| Formula | Case | Functional | Remark | Result |
|---|---|---|---|---|
| bond scission of adsorbed CH₃NH that gives CH₂NH* and H* on tungsten (110) | - | rev-vdW-DF2 | not checked against measurements | ΔrE for separately adsorbed species -0.68 eV |
| bond scission of adsorbed CH₃C(CH₂)OH that gives CH₃C(CH)OH* and H* on iridium (211) | - | rev-vdW-DF2 | not checked against measurements | ΔrE for separately adsorbed species -0.37 eV |
| reaction of adsorbed NH₃ with adsorbed I to give adsorbed NH₂ and HI on silicon-terminated IrSi(011) (lattice constants b < a < c) | - | rev-vdW-DF2 | not checked against measurements | ΔrE for separately adsorbed species 1.34 eV |
| PtCl₂(CO)₂(ad) + SiCl₃(ad) → PtCl(CO)₂(ad) + SiCl₄(ad) on PtSi(011) (Si termination, b < a < c) | - | RPBE//rev-vdW-DF2 | this method puts whole depositions too far uphill; a pose with a barely broken bond is lower; a bond is so stretched that an adsorbate may be little more than its pieces | ΔrE for separately adsorbed species -0.35 eV |
| reaction Ru(C6H6)* → Ru(cyclo[CCHCHCHCHCH])* + H* on Ru(10-15) | - | RPBE//rev-vdW-DF2 | this method puts whole depositions too far uphill | ΔrE for separately adsorbed species 0.26 eV |
| α-cristobalite SiO₂(101) slab terminated by single silanols at a coverage of 4.9 nm⁻² | reaction C3H9OSi* + H* → C3H10OSi at a full inhibitor layer of (dimethylamino)trimethylsilane (bound by SiMe3(NMe2) + H* → SiC3H9* + C2H7N; 2.5 per nm²), supercell area of 1.63 nm² | r²SCAN+rVV10 | this method missed its lab check on layers' densities and losses | ΔEr (gaseous product desorbed) 5.28 eV |
| clean Cu(111) | reaction nPrCOOH → C4H7O2* + H* (by O-H scission; nPrCOOH = butanoic acid), supercell area of 0.88 nm² | rev-vdW-DF2//r²SCAN+rVV10 | not checked against measurements | ΔE_rxn (separated reactants → adsorbed products, surface annealed) -0.83 eV |
| step Al(CH₃)₂Cl₂* + Cu* → Al(CH₃)Cl₂* + Cu(CH₃)* on the Al-terminated (001) facet of the θ phase of CuAl₂ | - | r²SCAN+rVV10//rev-vdW-DF2 | this method puts whole depositions too far uphill; the surface itself rearranges | ΔrE for separately adsorbed species 0.18 eV |
| bond scission of adsorbed HCOO that gives CO₂* and H* on nickel (111) | - | optB88-vdW//rev-vdW-DF2 | not checked against measurements | ΔrE for separately adsorbed species 0.22 eV |
| Si₀.₅Ge₀.₅(100)-(2×1), with one H on each dimer atom | etch step (*Si)2(*SiH)GeF + HF(g) + H2O(g) → (*Si)(*SiH)GeF2 + *SiH + H2O(g) (HF breaking the Ge-Si back bond, with H2O as the proton's relay), four-coordinate germanium site, initial bond distances 1.76 Å to fluorine and 2.40, 2.41 and 2.45 Å to silicon, 1.22 nm² cell | rev-vdW-DF2//r²SCAN+rVV10 | not checked against measurements; one random arrangement of the alloy; other bonds change too | overall reaction energy, separated reactants to separated products -0.06 eV; reaction energy from the separated reactants to the adsorbed products, before desorption -0.38 eV; energy change on desorption of the gaseous product 0.32 eV |
| the reaction CH3CH(C)NC(CH3)O* → CH3C(O)N* + CH3CHC* on Co(0001) | - | optB88-vdW//rev-vdW-DF2 | not checked against measurements | ΔrE for separately adsorbed species -0.33 eV |
| decomposition CH₃CH(O)CH₂NCH* → CH₃CH(O)CH₂NC* + H* over Ni-terminated δ-Ni₂Si(100), indexed with b < a < c | - | r²SCAN+rVV10//rev-vdW-DF2 | not checked against measurements | ΔrE for separately adsorbed species 0.22 eV |
| SiH₂* → SiH* + H* on the Si-terminated tetragonal MoSi₂(112) surface | - | rev-vdW-DF2 | not checked against measurements; the surface itself rearranges | ΔrE for separately adsorbed species -0.22 eV |
| the reaction TiCl2* → TiCl* + Cl* on Si/Ti-terminated C54-TiSi2(131) (axes a < b < c) | - | rev-vdW-DF2 | this method puts whole depositions too far uphill | ΔrE for separately adsorbed species 0.85 eV |
| β-Si₃N₄(0001) covered with Cl (6.0 nm⁻²) and NH (6.0 nm⁻²) | reaction Cl* + BuSH → SBu* + HCl (BuSH = butanethiol), supercell area of 1.50 nm² | HSE06-D3(BJ)//r²SCAN+rVV10 | not checked against measurements | ΔE_rxn (separated reactants → adsorbed products) -0.09 eV; overall reaction energy, separated reactants to separated products 0.15 eV; gaseous product desorption energy 0.24 eV |
| reaction Mo(CH2CHCH2)Cp(CO)* → MoCp(CO)* + CH2CHCH2* on Mo(111) | - | RPBE//rev-vdW-DF2 | this method puts whole depositions too far uphill | ΔrE for separately adsorbed species -0.53 eV |
| surface step TaBr₅* + AlCl₂* → TaBr₄* + AlBrCl₂* on the aluminum-terminated (110) face of Al₃Ta | - | RPBE//rev-vdW-DF2 | this method puts whole depositions too far uphill | ΔrE for separately adsorbed species -1.49 eV |
| cyclo[CH₂CH₂CH₂CHCHCH]* → chd* + H* on Rh(211) | chd: 1,3-cyclohexadiene | optB88-vdW//rev-vdW-DF2 | not checked against measurements | ΔrE for separately adsorbed species -0.28 eV |
| Cl-covered Si(001)-2×1 with rebonded SB steps | reaction Ge2H6(g) + Cl* → GeH3* + GeH3Cl(g) (exchange with a surface group; the two bonds swap partners) at a surface Si atom that is rebonded to a step, 4.73 nm² cell | HSE06-D3(BJ)//r²SCAN+rVV10 with a ωB97M-V cluster correction | not checked against measurements; other bonds change too; the product isn't quite the equation's | reaction energy ΔE, separated reactants → separated products 1.32 eV; reaction energy from separated reactants to adsorbed products, before desorption 1.01 eV; ΔE_des of the gaseous product 0.31 eV |
| *AlH₂Br → *AlH₂ + *Br on Al₃Ti(110) (Al-terminated) | - | RPBE//rev-vdW-DF2 | this method puts whole depositions too far uphill | ΔrE for separately adsorbed species 0.27 eV |
| pristine (100) surface of TiN | reaction Hf(NMe2)4 → C8H23HfN4* + H* (by C-H scission, on the surface's metal atoms; Hf(NMe2)4 = tetrakis(dimethylamido)hafnium) at a full inhibitor layer of pyridine (bound by pyridine → C5H4N* + ½ H2; 4.5 per nm²), less one molecule per cell,, supercell area of 1.78 nm² | r²SCAN+rVV10 | not checked against measurements | ΔE_rxn (separated reactants → adsorbed products) 1.38 eV |
| reaction cyclo[CCHCHCHCH]* → cyclo[CCHCCHCH]* + H* on N-terminated ε-TaN(10-11) | - | optB88-vdW//rev-vdW-DF2 | not checked against measurements | ΔrE for separately adsorbed species 0.24 eV |
| OH-terminated amorphous Ta₂O₅ (4.7 OH nm⁻²) | reaction [C6H5N]H* + Ru(EtCp)2 → [C6H5N]Ru(EtCp)* + EtCpH (Ru(EtCp)2 = bis(ethylcyclopentadienyl)ruthenium) at a full inhibitor layer of aniline (bound by aniline + OH* → C6H6N* + H2O; 3.9 per nm²), supercell area of 1.27 nm² | optB88-vdW//r²SCAN+rVV10 | not checked against measurements; a spectator ligand has slipped on or left its metal; one patch of a glass that a learned potential made; the slab has a lower form | ΔE_rxn (separated reactants → adsorbed products) 2.14 eV |
| otherwise clean (110)-oriented GaAs surface | reaction AsH2* → AsH* + H* (decomposition of an adsorbed fragment; the group's H moves to a surface As atom that is three or more bonds from its site, and its As atom bonds to a surface As atom that is three or more bonds from its site) at two bonded surface atoms (Ga-AsH2 and As-H), surface supercell of 1.35 nm² | RPBE//r²SCAN+rVV10 | not checked against measurements | energy of reaction 1.50 eV; reaction energy to the product, at the best site found 0.87 eV |